Q: What does optB88-vdW//rev-vdW-DF2 give for Ti(CH3NCH2)(N(CH3)2) on Ti5Si3(0001), mixed Si/Ti termination (remark: the same calculation in rev-vdW-DF2 missed its lab check; the program warned about an electronic state)?
A: The formation energy referenced to solid Ti and gas-phase CH4, NH3 and H2 is 0.02 eV.

Task: estimate the ωB97M-V/SMD//B3LYP-D4 result for the breaking of the Si–O bond by an aqueous H2PO4⁻ ion in a Si(NH2)2(OH)-OSiH3 cluster representing silicon oxynitride (extra explicit waters: 3, etchant: 1 M, mechanism: associative) (remark: this method missed its lab check; probably overstates the barrier, as another protonated group would leave first).
Answer: gas-phase electronic component of the free-energy barrier at 25 °C 71.9 kJ mol⁻¹, continuum solvation contribution to ΔG‡ at 25 °C -2.2 kJ mol⁻¹, ZPE contribution to ΔG‡ at 25 °C -10.8 kJ mol⁻¹, ΔH‡_thermal (25 °C, excl. ZPE) -0.7 kJ mol⁻¹ and entropic contribution (−TΔS‡) to the Gibbs free energy of activation at 25 °C 1.9 kJ mol⁻¹

Q: What does LAK on r2SCAN geometries give for an O atom (bonded to 3 In; to 4 In without the defect; 3.12 Å from the defect) at an O vacancy with one H 3.2 Å away (charge -1; as H on metal; the missing O was bonded to 4 In; the metals nearest to the vacant site are In at 1.8 Å, In at 1.8 Å, In at 2.4 Å, In at 3.8 Å and In at 3.8 Å) in amorphous In-Ga-O with In:Ga = 3:1 (remark: such values missed their lab check; a learned potential made the glass; metals trap two of the electrons, and in HSE06 such forms are almost never as stable as charge +1; the sign means little, as η is near 1)?
A: The ¹⁷O C_Q is -4.01 MHz.

Q: What does transition-state theory with Eckart tunneling on PW6B95-D3(BJ)//ωB97X-D3(BJ) give for the gas-phase ligand-exchange reaction MoO2I2 + BCl3 → MoO2ClI + BCl2I (remark: not checked against measurements; a lower saddle may exist)?
A: The common logarithm of the high-pressure limiting rate coefficient in cm³ molecule⁻¹ s⁻¹ at 100 °C is -23.7, the common logarithm of the high-pressure limiting rate coefficient in cm³ molecule⁻¹ s⁻¹ at 200 °C is -21.8, the common logarithm of the high-pressure limiting rate coefficient in cm³ molecule⁻¹ s⁻¹ at 300 °C is -20.6 and the common logarithm of the high-pressure limiting rate coefficient in cm³ molecule⁻¹ s⁻¹ at 400 °C is -19.7.

Q: What does r2SCAN give for an O vacancy with added 2 H near the interface of SiO2 on Si(001) (model 3) (0.4 Å into the amorphous SiO2 from interface 1) (remark: one site in one model; not checked against measurements)?
A: The ΔE_rxn for passivation (ref. molecular H2, EF at Si midgap, neg. = exothermic) is -0.52 eV.

Task: estimate the DD-PBE0 on HSE06 geometries result for interstitial fluorine next to a tungsten dopant on an indium site in IGZO (P2/m, no. 10) (Ga and Zn ordered in rows, charge +1, spin 1/2, on the In site with 6 O at a mean 2.19 Å, about Cs symmetry, nucleus: Zn with 4 O at 1.96 to 2.05 Å, 3.52 Å from the atom with the most spin, mean of 2 alike) (remark: sensitive to the k-mesh; the isotropic part lacks core polarization).
Answer: isotropic part of the zinc-67 hyperfine coupling 1.81 MHz and axial hyperfine parameter b(⁶⁷Zn) (where A∥ = a + 2b) 0.14 MHz

Task: estimate the RPBE on r2SCAN geometries result for iridium diffusing by the vacancy mechanism in zirconium disilicide (Cmcm, no. 63) (on Si's site, paired with a Si vacancy, axes c < a < b, rich limits from the pure elements or spontaneous vacancy formation, competing phases ignored) (remark: the same calculation in r2SCAN missed its lab check; diffusion in real samples may be far faster).
Answer: activation energy of diffusion with equilibrium vacancies, Zr-rich 1.64 eV and activation energy of diffusion with equilibrium vacancies, Si-rich 2.47 eV

Q: What does RPBE on rescaled r2SCAN geometries give for oxygen trapped by the nitrogen vacancy in tantalum nitride Ta5N6 (P63/mcm, no. 193) (remark: not checked against measurements; the real crystal is probably full of vacancies, unlike this ideal one)?
A: The common logarithm of the vacancy content per matrix atom that puts half of the O in O–vacancy complexes at 100 °C is -58.4, the common logarithm of the vacancy content per matrix atom that puts half of the O in O–vacancy complexes at 400 °C is -32.6 and the common logarithm of the vacancy content per matrix atom that puts half of the O in O–vacancy complexes at 800 °C is -20.7.

Q: What does PBEsol on HSE06 geometries give for a lattice vacancy next to silicon on a lattice site in carbon (Fd-3m, no. 227) (charge -1, spin 1/2, about C2h symmetry, nucleus: C with 3 C at 1.52 to 1.56 Å and 1 Si at 1.95 Å, 2.68 Å from the atom with the most spin, mean of 2 alike)?
A: The A_iso(¹³C) is -3.22 MHz, the anisotropic ¹³C HFC A_aniso (A∥ = A_iso + 2A_aniso) is 0.22 MHz and the Voronoi atomic spin population ρ is 0.003 electrons.

Q: What does harmonic transition-state theory on r2SCAN+rVV10//rev-vdW-DF2 give for the reaction Br2* → 2 Br* on Al-terminated γ-TiAl(110) (remark: the same calculation in rev-vdW-DF2 missed its lab check on barriers; no saddle, as the path falls straight to the products; the slab's lower magnetic state isn't used; a reactant or product has no intact minimum)?
A: The log10 of the reverse rate coefficient in s⁻¹ per surface site at 300 °C, for unit coverages of the reacting species is -8.5.

Task: estimate the r2SCAN+rVV10 result for a C atom (bonded to H and 2 C, and to Pd of the surface) of intact adsorbed hexafluoroacetylacetone (enol) on bare Pd(111) (coverage 0.95 per nm²).
Answer: bond distance R(C–H) 1.09 angstrom, shortest C–C bond length 1.43 angstrom, longest C–C bond length 1.47 angstrom, bond length between adsorbate C and surface Pd 2.23 angstrom and height above the topmost non-hydrogen atom of the adsorbate-free surface 2.1 angstrom

Q: What does r2SCAN give for a threefold-coordinated Ge site (two Ge neighbors, one O neighbor) with Br added to its dangling bond near the GeO2/Ge(001) boundary (z = 0.8 Å into Ge, with z = 0 at interface 1) (remark: one site in one model; the site was built around H, so may be tight; a lower structure may be missing; not checked against measurements)?
A: The ΔE_rxn for passivation (ref. molecular Br2, EF at Ge midgap, neg. = exothermic) is -0.86 eV and the energy of passivation by HBr with elimination of 1/2 H2 (EF midway between the Ge VBM and CBM, negative if exothermic) is -0.33 eV.

Q: What does r2SCAN+rVV10 with HSE06 band edges give for interstitial phosphorus in magnesium zinc selenide MgZnSe2 (P-4m2, no. 115) (ordered phase of the alloy, optimal growth conditions for incorporation, P chemical potential 0 eV relative to its elemental reference) (remark: a lower state may be missing; an unsure finite-size correction; not checked against measurements)?
A: The E_form at the VBM (q = +5) is 1.70 eV and the E_form at the VBM (q = +4) is 1.20 eV.

Q: What does r2SCAN+rVV10 give for the reaction I(g) → I(surface) on initially bare Rh(100), after adsorbing 13.9 I per nm² (1.15 nm² cell) (remark: this method missed its lab check; a rebuilt layer, which a real surface needn't reach; its electronic state is in doubt; r2SCAN+rVV10's magnetism here may be an artefact)?
A: The mean differential reaction energy over the range from zero to this coverage is -2.49 eV.

Task: estimate the B3LYP-D4/C-PCM result for the splitting of the silicon–chlorine bond of Si(SiH3)3–Cl (a cluster mimicking silicon etched with a halogen) by OH⁻ in water (extra explicit H2O: 6, etchant: 1 mol/L, pathway: direct, no adduct) (remark: this method missed its lab check; rough, as its top isn't a saddle).
Answer: free energy rise between the two structures that determine the ωB97M-V barrier (25 °C) 33.8 kJ mol⁻¹

Q: What does HSE06 on r2SCAN geometries give for a Zn atom (bonded to 4 O; 2.29 Å from the defect) at an O vacancy (charge +2; the missing O was bonded to 2 In and 2 Zn; nearest metals Zn at 2.3 Å, In at 2.4 Å, In at 2.4 Å, Zn at 2.7 Å and In at 3.8 Å) in amorphous In-Zn-O with In:Zn = 5:1 (remark: such values missed their lab check; a learned potential made the glass)?
A: The electric quadrupole interaction constant C_Q(⁶⁷Zn) is 38.9 MHz.

Task: estimate the r2SCAN on r2SCAN+rVV10 geometries result for an O atom (in CO; bonded to C) of reacted CO (inserted into a surface Ge-Si bond) on Si0.5Ge0.5(100) with all dimers as OH–Si–Ge–H, alternating in orientation along the row (adsorbed at an areal density of 0.82/nm²) (remark: one random arrangement of the alloy; other products may be lower; less sure, as electrons probably drifted into a level that the hole pulls down).
Answer: O Bader charge (core-hole state, incl. hole charge) -0.70 e and ΔN_Bader of the adsorbate (core-hole state minus ground state, overestimates charge transfer) 0.79

Q: What does r2SCAN molecular dynamics give for the recoil ejection of O from the surface of adsorbate-free α-MoO3(010) (single trajectory, O bonded to 2 Mo atoms of the slab and 1.95 Å lower than the highest atom, given 10.34 eV of kinetic energy along the outward normal, 1.29 nm² supercell, T = 0 K)?
A: The magnetization integrated over the atomic spheres of the O at 4.88 fs is 0.00 μB, the magnetization integrated over the atomic spheres of the O at 10.13 fs is 0.00 μB, the magnetization integrated over the atomic spheres of the O at 15.29 fs is 0.00 μB, the magnetization integrated over the atomic spheres of the O at 22.89 fs is 0.85 μB, the magnetization integrated over the atomic spheres of the O at 32.34 fs is 1.17 μB and the magnetization integrated over the atomic spheres of the O at 44.76 fs is 1.34 μB.

Task: estimate the LDA result for praseodymium-doped tetragonal Hf0.5Zr0.5O2 (space group P42/nmc) with Pr on 6.25% of its cation sites and compensating vacancies on 1.56% of its O sites (fully relaxed, single Hf15Zr15Pr2O63 SQS) (remark: not checked against measurements; the tetragonal cell is distorted, and is tetragonal only on average).
Answer: ε∞ (mean) 5.33

Q: What does rev-vdW-DF2 give for the band of the up-and-down vibration of H bonded to three Ru (one mode per cell) at the reacting site after the step SiHMe3 → SiMe3* + H* on bare Ru(0001) (1.0 nm² cell) (remark: such values missed their lab check in r2SCAN+rVV10; the product may have lower forms)?
A: The harmonic frequency ω is 1168 cm⁻¹.

Task: estimate the rev-vdW-DF2 result for the reaction Al(Me-amd)Cl2* → AlCl2* + Me-amd* on Al/Cu-terminated θ-CuAl2(101) (Me-amd: N,N'-dimethylacetamidinate).
Answer: breaking Al-N bond distance at the TS 2.65 angstrom, ν‡ (magnitude of the imaginary frequency, fixed slab) 107 cm⁻¹, net Bader charge of the adsorbate at the transition state -0.56 e and E_ZPE(TS) − E_ZPE(IS) -0.02 eV

Q: What does RPBE//rev-vdW-DF2 give for surface reaction SiH3N(CH3)2* → N(CH3)2* + SiH3* over Si-terminated tetragonal WSi2(112) pre-covered by 9.6 adsorbed CO per square nanometre (surface cell area 1.24 nm²) (remark: the layer has a lower arrangement that the search missed; the surface itself rearranges; counts from the reactant's rearranged layer; the top may be too high, as its layer is in a higher form than the reactant's; the search may have missed a lower arrangement of the layer; may include a further rebuilding of the surface; the layer is metastable)?
A: The transition-state energy referenced to the vapor-phase reactant is 1.91 eV.

Task: estimate the TASK result for an O vacancy near the interface of amorphous Al2O3 on single-layer MoS2 (site in the amorphous Al2O3 film, 4.4 Å off interface 1, CN = 3 (Al)) (remark: one site in one model; one charge is only metastable; not converged with the cell's size; the same calculation in HSE06 missed its lab check).
Answer: (+1/0) charge transition level above the VBM of monolayer MoS2 2.56 eV

Q: What does PBEsol give for the band of the antisymmetric deformation of CH3 bonded to C (4 modes per cell) at the reacting site after the step O-H* + Ru(EtCp)(dmpd) → O-Ru(dmpd)* + EtCpH (dmpd = 2,4-dimethylpentadienyl) on α-cristobalite SiO2(101) with 4.9 single silanols per nm² (1.6 nm² cell) (remark: not checked against measurements; the product may have lower forms; rough, from few k-points)?
A: The IR band intensity per simulation cell (sum over both field directions parallel to the surface) is 35 km/mol.